{"compound": "Ag(111)/w-GaN(0001)/Ag(111) capacitor in short circuit", "system": "8 cation layers thick, fcc Ag strained to match the film, abrupt interfaces, single domain", "method": "PBEsol with a finer k-mesh on r²SCAN+rVV10 geometries", "remark": "the same calculation in HSE06 missed its lab check; in GaN, electron barriers came out too high and hole barriers too low", "electron SBH at the interface on the tail side of the polarization vector [eV]": 1.50, "electron barrier height for polarization directed toward the interface [eV]": 0.71, "hole barrier height for polarization directed away from the interface [eV]": 0.45, "Φp (P pointing toward the interface) [eV]": 1.24}